Computed values

With DSH, we obtain for Li2HgGeS2Se2 in #42 (biaxial ε_∥ = -2%, (001) plane) a calculated minimum vertical band gap of 2.813 eV.
With hybrid DFT (HSE06), we obtain for sulphur in #154 a calculated bandgap energy of 3.0 eV. When S (Fddd) is measured, the band gap is 2.65 eV (298 K).